crystal, space group, experiment, theory, remark, formation energy [eV per atom]
intermetallic Y2CuAl, P4/mmm, -, PET-OMAD-S (machine-learned potential), -, -0.3
ZnAl2Se4, I-42m, -, PBEsol, -, -0.8
Ta2NbC3 (tantalum niobium carbide), P4/nmm, -, PET-OMat-S (machine-learned potential), -, -0.6
BaSrZn2SiAl, P3m1, -, PBEsol, -, -0.3
intermetallic ZnAg3, Pmmm, -, HSE06, doubtful: it includes the strain energy of another functional's geometry, 0.0
Al2BNP2, Cm, -, vdW-DF2, -, -0.7
Ti4Ta4Se3S, I4mm, -, r²SCAN+D3(BJ), -, -0.9
Zr2TiMo3N6 (zirconium titanium molybdenum nitride), P312, -, PET-OMat-S (machine-learned potential), -, -0.9
Hf2SnSiO8, Cmm2, -, HSE06, -, -2.9
Nb4Rh4Ga2BiSb, I-4, -, LDA, doubtful: it includes the strain energy of another functional's geometry, -0.4
Ag2MnSnS4 (silver manganese tin sulfide), I-42m, -, HSE06, -, -0.4
P2O2S, P-3m1, -, RPA@r²SCAN, -, -0.5
MgAg2GeS4, P-42m, -, PET-OMAD-S (machine-learned potential), -, -0.5
HgGaCl4 (mercury gallium chloride), P-1, -, PBEsol+D3(BJ), doubtful: it includes the strain energy of another functional's geometry, -1.0
SrAl2SnSi, I4mm, -, SCAN+rVV10, -, -0.3
GaAs (gallium arsenide), P42/mnm, "GaAs (zincblende, F-43m): formation enthalpy = -0.384 eV/atom (298.15 K)", r²SCAN, -, -0.4